Computed values

With LAK on r2SCAN geometries, we obtain for a Zn atom (bonded to 4 O at 1.95 to 2.07 Å) in amorphous In-Ga-Zn oxide (In:Ga:Zn = 4:1:1) (defect-free, quenched sample 5) (remark: such values missed their lab check; a learned potential made the glass) a ⁶⁷Zn quadrupolar coupling constant C_Q of 27.3 MHz.